Simulation summary

Q: What does r2SCAN-D4/SMD//B3LYP-D4 give for the reaction in water with H2O and Si(OH)3(CH2Si(OH)3) as reactants and Si(OH)3(CH3) and Si(OH)4 as products (undissociated solutes at 1 mol L⁻¹ in pure water, no explicit solvent molecules) (remark: checked against only a few measurements)?
A: The Gibbs free energy of reaction at 25 °C is -96.4 kJ mol⁻¹.

Task: estimate the LC-ωPBE-D3(BJ)/SMD//B3LYP-D4 result for the aqueous reaction H15FSi10 (SMILES F[Si]12[SiH2][SiH]3[SiH2][SiH]([SiH2][SiH]([SiH2]3)[SiH2]1)[SiH2]2) + H2O2 → H15FOSi10 (SMILES F[Si]12O[SiH2][SiH]3[SiH2][SiH]([SiH2][SiH]([SiH2]3)[SiH2]1)[SiH2]2) + H2O (undissociated molecules at 1 mol/L in pure water, no explicit solvent) (remark: checked against only a few measurements).
Answer: Gibbs free energy of reaction at 25 °C -488.4 kJ mol⁻¹